rock-salt RbCl (Fm-3m): theory against experiment

Electronic dielectric constant
- calculated, r2SCAN and r2SCAN+rVV10: 2.28
- calculated, r2SCAN+D3: 2.27
- calculated, r2SCAN+rVV10 shifted to the HSE06 gap: 2.38
- calculated, r2SCAN+D4: 2.255
- calculated, PBE0: 2.19
- calculated, PBE+D3(BJ): 2.336
- calculated, r2SCAN+rVV10 with independent particles and G0W0's gap, on the r2SCAN+rVV10 structure: 2.19
- calculated, PBEsol: 2.394
- calculated, B3LYP: 2.16
- calculated, HSE06: 2.2
- calculated, r2SCAN: 2.243
- calculated, PBE: 2.28
- calculated, PBE+D3: 2.33
- calculated, LDA: 2.52
- measured: 2.19
- measured: 2.2 (square of refractive index)
- measured: 2.18 (298 K)

Pressure slope of the gap
- calculated, r2SCAN+rVV10: 178 meV/GPa
- measured: 160 meV/GPa (NaCl structure, from exciton energy shift)

Cohesive energy
- calculated, r2SCAN: 3.25 eV/atom
- calculated, r2SCAN+rVV10: 3.35 eV/atom
- calculated, PBE: 3.09 eV/atom
- measured: 3.3 eV per atom
- measured: 151.6 kcal/mol, or 3.287 eV per atom
- measured: 3.17 eV per atom (NaCl structure)

Melting point
- calculated, r2SCAN: 899.8 K
- measured: 718 °C, or 991 K (cubic)
- measured: 715 °C, or 988 K

Longitudinal speed of sound
- calculated, vdW-DF-cx: 3.05 km/s
- calculated, LDA: 3.36 km/s
- calculated, revPBE+D3: 2.95 km/s
- calculated, revTPSS: 2.99 km/s
- calculated, r2SCAN+D4: 3.2 km/s
- calculated, PBE: 3.025 km/s
- calculated, PBE+D3(BJ): 3.128 km/s
- calculated, optB86b-vdW: 3.19 km/s
- calculated, revPBE: 2.83 km/s
- calculated, PBEsol: 3.118 km/s
- calculated, r2SCAN: 3.177 km/s
- calculated, r2SCAN+D3: 3.22 km/s
- calculated, SevenNet-0 (machine-learned potential): 2.88 km/s
- calculated, vdW-DF3-opt2: 3.23 km/s
- measured: 3.056 km/s (rock salt, 295 K, Hill average from single-crystal stiffnesses, ultrasonic pulse)

Lattice constant a
- calculated, r2SCAN: 6.614 Å
- calculated, PBE0: 6.655 Å
- calculated, rVV10: 6.549 Å
- calculated, HSE06: 6.659 Å
- calculated, PBE+D3: 6.588 Å
- calculated, r2SCAN+rVV10: 6.547 Å
- calculated, LDA: 6.377 Å
- calculated, PBE: 6.699 Å
- calculated, MS2: 6.593 Å
- calculated, vdW-DF-cx: 6.589 Å
- calculated, B3LYP: 6.737 Å
- calculated, optB86b-vdW: 6.557 Å
- calculated, PBEsol: 6.543 Å
- calculated, r2SCAN0: 6.599 Å
- measured: 6.591 Å (NaCl type)